Simulation summary

| compound | symmetry | case | method | remark | result |
|---|---|---|---|---|---|
| beta-silicon nitride | P6₃/m | Si-site Hg (Hg(Si)), charge +1, spin 3/2, about C1 symmetry, nucleus: Si with 4 N at 1.71 to 1.74 Å, 1.74 Å from the atom with the most spin, the higher in isotropic coupling's size of 2 such | DD-PBE0 on HSE06 geometries | the ground state is unsure; the isotropic part lacks core polarization | Fermi-contact hyperfine coupling a for silicon-29 9.77 MHz; ²⁹Si dipolar hyperfine coupling T (A∥ = a_iso + 2T) -0.13 MHz |
| slab model of the monoclinic ZrO₂ (-111) surface (P21/c, free-standing, 6 cation layers) | - | with 2 H2O taken up on each face, doped with 1 Si for Zr per 44 Å² cell, dopants in the second cation layer | r2SCAN on r2SCAN+rVV10 geometries | not checked against measurements | reaction energy for Si doping from alpha-cristobalite, expelling monoclinic-phase ZrO₂ 1.643 eV per Si |
| HiPr-amd adsorbed on Ni/Si-terminated NiSi(010) (axes b < a < c) | - | HiPr-amd: N,N'-diisopropylacetamidine | optB88-vdW//rev-vdW-DF2 | the same calculation in rev-vdW-DF2 missed its lab check | ΔE_ads (negative for stable adsorption) -2.42 eV; formation energy (gas-phase references: CH₄, NH₃, H₂) 4.21 eV |
| ZrB2 | P6/mmm | Sn migration by the vacancy mechanism, on Zr's site, paired with a vacancy of Zr | optB86b-vdW on r2SCAN geometries | not checked against measurements; may not be converged with the cell's size | impurity–vacancy binding energy (positive if attractive) 0.51 eV |
| zinc-blende GaAs | F-43m | Si on As's site next to Si on As's site, in its lowest form at each charge | r2SCAN | - | Ω_rel for q = -1 with E_F at the valence-band maximum -2.1 Å³; ΔV_rel (q = -1, E_F = E_C) -19.8 Å³; biaxial strain coefficient of the defect formation energy ((001) plane, tensile positive), lowest value over all orientations, charge state -1, Fermi energy at the valence-band edge -4 meV/%; max. slope of formation energy vs. (001) biaxial tensile strain across orientational variants of the defect, q = -1, E_F = VBM 41 meV/%; lowest slope of formation energy vs. tensile strain among defect orientations, uniaxial stress along [110], charge -1, Fermi level at the valence band maximum -14 meV/%; maximum strain derivative of the defect formation energy over orientations, uniaxial tension along [110], charge state -1, Fermi level at the VBM 55 meV/% |
| a free-standing (0001) film of 2 cation layers cut from wurtzite (P63mc) AlN | - | 2×2 cell, with 3 × (OH⁻ added on the positive face and H⁺ added on the negative face) per 33 Å² cell | LDA on r2SCAN+rVV10 geometries | not checked against measurements; it may have no barrier to the lower form; sensitive to the arrangement of H; only metastable | vacuum level step across the film (positive-polarization side minus negative-polarization side) 2.11 eV |
| Zr-for-Al substitution at the (21-30) 180° domain wall of wurtzite-structure AlN | - | kinked IDB*, kink spacing 2½ cells, migrating by kink motion, charge state +1, one defect per 123 Å² of wall | r2SCAN+rVV10 | not checked against measurements; uncorrected for its images' field, which can attract the wall | binding energy between defect and domain wall, E_b > 0 for attraction 0.066 eV; energy difference between the two domains (absolute value) 0.000 eV |
| rock-salt MgO:(B,N) with 1 B_Mg and 1 N_O in 16 formula units | - | zero-stress geometry with Cm symmetry, lowest-energy atomic arrangement found, axes chosen so that a_pc ≤ b_pc ≤ c_pc | PBEsol | the same calculation in PBEsol on the r2SCAN+rVV10 structure missed its lab check | electronic contribution to the permittivity along a 3.28; bb component of the electronic dielectric tensor 3.25; clamped-ion dielectric constant in the c direction 3.25 |
| gaseous TaH2F3 | - | name: trifluorodihydridotantalum | binary-encounter-Bethe (BEB) theory on G0W0 levels//ωB97X-D3(BJ) | not checked against measurements | total EI cross section (100 eV) 8.36 Å²; total EI cross section (200 eV) 7.39 Å²; total EI cross section (500 eV) 4.76 Å²; total EI cross section (1000 eV) 3.00 Å² |
| OH-terminated m-ZrO₂(-111) (4.5 bridging OH nm⁻²) | - | surface O atom (bonded to H and Zr, and to C of the adsorbate; 0.4 Å above the adsorbate-free surface's top heavy atom) beside intact adsorbed benzaldehyde, coverage 0.75 × 10¹⁴ cm⁻² | HSE06 ΔSCF on r2SCAN+rVV10 geometries | its lab check passed, but had no case like this; a bond of the surface opens | binding energy E_b of the oxygen 1s level with respect to the vacuum level of the surface without adsorbates (calibrated to one measured line) 537.73 eV; ΔE_B(O 1s) relative to the substrate line 3.10 eV |
| titanium silicon carbide | P6₃/mmc | vacancy-mediated migration of Ca, replacing silicon, with a silicon-site vacancy as its partner | r2SCAN | - | Q_B(Ca, TS) from Bader charge analysis 0.92 e; Ca magnetic moment at the saddle point 0.06 μB; saddle-point relaxation volume 13.0 Å³; minimum Ca-Ti distance at the transition state 2.81 Å; minimum Ca-Si distance at the transition state 2.97 Å; minimum Ca-C distance at the transition state 3.59 Å |
| monoclinic hafnium oxide | - | Hf-site Ag (Ag(Hf)), charge 0, spin 1/2, about C1 symmetry, nucleus: Ag with 4 O at 1.94 to 2.01 Å, part of the defect, 3.0 Å from the atom with the most spin | HSE06 | - | atomic spin population (Voronoi partitioning) 0.004 electrons; d-projected spin magnetization within the atom's PAW sphere 0.004 electrons |